Computed values

aqueous hydrolysis of the silicon–nitrogen bond by H2O in silicon nitride modeled as the Si(NH2)3-NH2 cluster (in water alone, 1 additional explicit solvent water, associative mechanism) was studied in DLPNO-CCSD(T)/CBS//B3LYP-D4 plus ωB97M-V/SMD solvation (remark: this method missed its lab check; in ωB97M-V/SMD it lies below a neighboring minimum, so is no barrier from that side), where its Gibbs energy of the Si–N cleavage transition state (TS2) at 25 °C measured from the reactants at infinite separation equals 4.7 kJ mol⁻¹.

Within r2SCAN-D4/SMD//B3LYP-D4, Ge–O bond cleavage in Ge(SiH3)3-OH (a cluster model of SiGe) by HF2⁻ in aqueous solution (3 extra explicit H2O, [etchant] = 1 M, associative pathway) (remark: this method missed its lab check; no saddle was found, so a constrained structure stands in for it) is found to have a Gibbs energy of the Ge–O cleavage transition state (TS2) at 25 °C measured from the reactants at infinite separation of 31.8 kJ mol⁻¹.

Si–Cl bond cleavage by F⁻ in SiH(SiH3)2–Cl (a cluster model of halogen-etched silicon) in aqueous solution (3 extra explicit H2O, [etchant] = 1 M, associative pathway) was studied in r2SCAN-D4/SMD//B3LYP-D4 (remark: this method missed its lab check; no saddle was found, so a constrained structure stands in for it), where its Gibbs energy of the Si–Cl cleavage transition state (TS2) at 25 °C measured from the reactants at infinite separation equals -24.7 kJ mol⁻¹.

H3O⁺-assisted hydrolysis of SiH2(OH)–GeH3 (a cluster mimicking SiGe) at the Si–Ge bond in water (direct mechanism with no adduct intermediate, 3 additional explicit waters, etchant concentration 1 mol/L) was studied in ωB97M-V/SMD//B3LYP-D4 (remark: this method missed its lab check; in ωB97M-V/SMD it lies below a neighboring minimum, so is no barrier from that side; probably too high, as the hydronium must stay beside the bond), where its ΔG(separated reactants → TS2) at 25 °C with 2 H transfers in TS2 equals 109.0 kJ mol⁻¹.

the oxidation of the Si–Si bond in the silicon cluster model Si(OH)3–Si(SiH3)3 by aqueous peracetic acid (1 M etchant, +3 explicit H2O, multi-step oxidation) was studied in PBE0-D3(BJ)/SMD//B3LYP-D4 (remark: this method missed its lab check; in ωB97M-V/SMD it lies below a neighboring minimum, so is no barrier from that side), where its Gibbs free energy of the second transition state (H transfer) relative to the separated reactants at 25 °C equals 50.5 kJ mol⁻¹.

Si–Ge bond cleavage in Si(GeH3)(SiH3)(OH)-GeH3 (a cluster model of SiGe) by HF2⁻ in aqueous solution (3 extra explicit H2O, [etchant] = 1 M, associative pathway) was studied in r2SCAN-D4/SMD//B3LYP-D4 (remark: this method missed its lab check; no saddle was found, so a constrained structure stands in for it), where its Gibbs energy of the Si–Ge cleavage transition state (TS2) at 25 °C measured from the reactants at infinite separation equals 55.9 kJ mol⁻¹.

Si-O bond rupture in Si(OH)2F-OH by HF accompanied by H3PO4 in aqueous solution (associative mechanism, 3 additional explicit waters, preformed etchant complex at 1 mol/L) was studied in r2SCAN-D4/SMD//B3LYP-D4 (remark: this method missed its lab check; in ωB97M-V/SMD it lies below a neighboring minimum, so is no barrier from that side), where its Gibbs free energy of the second transition state (H transfer) relative to the separated reactants at 25 °C equals 11.3 kJ mol⁻¹.

oxalic acid cleavage of the Al-N bond in Al(OH)2(H2O)-NHAl(OH)2(H2O), a cluster model of AlN, in aqueous solution (microsolvated by 3 extra waters, 1 mol/L etchant, metal binds the entering ligand first) was studied in ωB97M-V/SMD//B3LYP-D4 (remark: this method missed its lab check; no saddle was found, so a constrained structure stands in for it; includes the metal's uptake of water; the metal may hold too few waters; forms with a further bridge, which can be much lower, were left out), where its ΔG(separated reactants → transition state 2) for forming the Al–O bond at 25 °C equals -32.3 kJ mol⁻¹.